Computed values

TaNbN2 (P-6m2), (11-20) surface, 5.9 Å film / LDA / work function φ: 3.85 eV
Pt3Se4Te2(010) surface (C2/m), slab thickness = 7.7 Å / PBEsol / work function φ: 4.99 eV